Simulation summary

Ti3Ni2IrAl3 in P-62m by r2SCAN meta-GGA -> site-averaged Ti spin moment (incl. induced contributions) 0.38 Bohr magnetons, site-averaged Ni spin moment (incl. induced contributions) 0.28 Bohr magnetons
iodine trichloride in P-1 by r2SCAN+rVV10 -> electric field gradient Vzz at I -176 ×10²¹ V/m², EFG asymmetry parameter η at the I site 0.06, absolute value of the nuclear quadrupole coupling constant of iodine 2931 MHz, position of the highest-frequency peak in the iodine NQR spectrum 879 MHz
Rh2CoGa in P4/mmm by r2SCAN meta-GGA -> electric field gradient Vzz at Rh -0.77 ×10²¹ V/m², EFG asymmetry parameter η at the Rh site 0.07, electric field gradient Vzz at Co -0.74 ×10²¹ V/m², EFG asymmetry parameter η at the Co site 0.00, absolute value of the nuclear quadrupole coupling constant of cobalt 7.48 MHz, position of the highest-frequency peak in the cobalt NQR spectrum 1.60 MHz
MnInWO6 in P42nm by r2SCAN+U -> average partial charge on manganese by Bader partitioning 1.90 e, average partial charge on indium by Bader partitioning 2.05 e, average partial charge on tungsten by Bader partitioning 3.23 e, average partial charge on oxygen by Bader partitioning -1.20 e
Y12Cu5Sn in Immm by r2SCAN meta-GGA -> DOS at EF with SOC 0.72 per eV per atom
ordered VI0.5Cl2.5 in P1 by r2SCAN+U+rVV10 -> magnitude of the V spin magnetic moment with spin-orbit coupling 1.71 Bohr magnetons
tin(II) metaphosphate in P2_1/c by HSE06 hybrid DFT -> calculated minimum direct band gap 5.68 eV, bandgap calculated with spin–orbit coupling (SOC) 5.51 eV, calculated lowest direct energy gap with spin–orbit effects 5.65 eV
TlSr2Nb3O10 in P4/mmm by r2SCAN meta-GGA -> enthalpy of formation -2.92 eV per atom